## Zr5FeSb3(10-11) slab in P63/mcm, outermost layer Zr (out of ZrFe), subsurface Sb, Zr, ZrSb, Zr, Sb, Zr, ZrFe, Sb, Zr, ZrSb, Zr, Sb, ZrFe, Zr, Sb, Zr, ZrSb, Zr, Sb, Zr, ZrFe and Sb
r2SCAN meta-GGA results
work function Φ: 3.60 eV

## Ca2PtSnO6 in P21/c, Pt vacancy, optimal growth conditions for forming the defect
r²SCAN with HSE06 band edges results
remark: further charges may be stable
formation energy (E_F = E_g/2): 5.12 eV

## La1.75Gd0.25O3 in P-3m1, random alloy
r2SCAN meta-GGA results
average volume per atom: 16.1 A^3/atom

## thortveitite-type scandium disilicate, F dopant on an O site, Wyckoff 8j, x = 0.24, y = 0.16, z = 0.21
r²SCAN with HSE06 band edges results
unpaired-electron count n_unp at a net charge of +1: 0.00
unpaired-electron count n_unp at a net charge of 0: 1
unpaired-electron count n_unp at a net charge of -1: 0.00

## RbZnBe3F9 in P-6c2, Al dopant on a Be site
HSE06 hybrid DFT results
transition level (+1/−1) above E_v: 6.57 eV
transition level (+1/−1) below E_c: 2.23 eV

## orthorhombic yttrium tungstate(011) slab, outermost layer 2 O (out of 3 O), subsurface W (out of WO), O (out of WO), O, O, O, O, O (out of 3 O), O, Y2W2, 6 O, Y2W2, O, 3 O, O, O, O, O, WO, WO, O, O, O, O, 3 O and O, from the bulk band edges
r2SCAN meta-GGA results
ionization potential: 8.59 eV

## LaGaTe2 in P21/m, Te vacancy, 2e site (0.72, 0.25, 0.93)
HSE06 hybrid DFT results
remark: further charges may be stable
double donor level (+2/+1) above E_v: 0.77 eV
double donor level (+2/+1) below E_c: 0.75 eV
donor level (+1/0) above E_v: 0.80 eV
donor level (+1/0) below E_c: 0.72 eV
transition level (0/−2) above E_v: 1.16 eV
transition level (0/−2) below E_c: 0.36 eV

## CaWO4 (calcium tungstate) in I41/amd, (101) surface plane, outermost layer Ca, subsurface 2 O
r2SCAN meta-GGA results
vertical relaxation of surface calcium (negative towards the centre of the slab): -0.36 Å

## Cs4MnAs2S8(-111) slab in P-1, outermost layer S, subsurface 2 Cs
r²SCAN+rVV10 results
vertical relaxation of surface sulfur (negative towards the centre of the slab): 0.06 Å

## C14H9CuNO5 in P21, (10-1) surface, ending in CuO2H2 over C2H, from the bulk band edges
HSE06 hybrid DFT results
E_vac − E_CBM: 3.17 eV

## C4H6Mn2O6 in P21/c, (010) surface, ending in H2O over O, from the bulk band edges
r²SCAN+U+rVV10 results
E_vac − E_CBM: 1.39 eV

## Sc11Nb3O24 in P1, Sc vacancy, Wyckoff position 1a at (0.02, 0.8, 0.68), chemical potentials most favourable to the defect
r²SCAN with HSE06 band edges results
formation energy (charge +3, Fermi level at VBM): 2.01 eV
formation energy (charge +2, Fermi level at VBM): 2.39 eV
formation energy (charge +1, Fermi level at VBM): 3.72 eV
formation energy (charge 0, Fermi level at VBM): 5.02 eV
formation energy (charge -2, Fermi level at VBM): 8.20 eV
formation energy (charge -3, Fermi level at VBM): 9.62 eV

## DyP5(010) slab in P21/m, outermost layer P, subsurface P and P, from the bulk band edges
HSE06 hybrid DFT results
remark: 4f levels left out
E_vac − E_CBM: 4.90 eV

## VOF3 (vanadium oxytrifluoride) in P21/c, S dopant on a F site, 4e site (0.15, 0.64, 0.05), in equilibrium with the decomposition products of the host
r²SCAN+rVV10 with HSE06 band edges results
formation energy (charge +3, Fermi level at VBM): -5.15 eV
formation energy (charge +2, Fermi level at VBM): -3.00 eV
formation energy (charge 0, Fermi level at VBM): 4.16 eV
formation energy (charge -1, Fermi level at VBM): 9.11 eV

## rhombohedral alite (tricalcium silicate), O vacancy, at (0, 0, 0.94), Wyckoff 3a
r²SCAN with HSE06 band edges results
remark: further charges may be stable; The perfect crystal gains by a distortion that a defect or a carrier set off in another calculation, so it is probably unstable at 0 K, and these numbers are for the undistorted form
free-to-bound emission linewidth at room temperature (hole capture in charge state +1): 0.75 eV

## α-KHF2 in I4/mcm, K vacancy
r²SCAN with HSE06 band edges results
remark: further charges may be stable
E_ZPL (electron capture, initial charge 0): 6.37 eV
structural relaxation energy after a defect of charge 0 captures an electron: 3.75 eV
luminescence peak if a centre of charge 0 captures an electron radiatively: 2.62 eV
free-to-bound emission linewidth at room temperature (electron capture in charge state 0): 1.60 eV